DFT results

r2SCAN+rVV10 gives C16H14OS (space group Pc, monoclinic) an average Bader volume of C of 10.5 Å3, an average Bader volume of H of 6.6 Å3, an average Bader volume of O of 14.6 Å3 and an average Bader volume of S of 26.4 Å3.
DFT-r2SCAN gives HgZnGeS4 (space group I-4, tetragonal) an average Bader volume of Hg of 24.4 Å3, an average Bader volume of Zn of 13.4 Å3, an average Bader volume of Ge of 13.0 Å3 and an average Bader volume of S of 26.7 Å3.
DFT-r2SCAN predicts that CrMnAs (space group F-43m, cubic) has an average Bader volume of Cr of 13.3 Å3, an average Bader volume of Mn of 12.7 Å3 and an average Bader volume of As of 23.3 Å3.
r2SCAN+U predicts that K3SrNp2O9 (space group P3m1, trigonal) has an average Bader volume of K of 19.5 Å3, an average Bader volume of Sr of 16.3 Å3, an average Bader volume of Np of 13.7 Å3 and an average Bader volume of O of 16.1 Å3.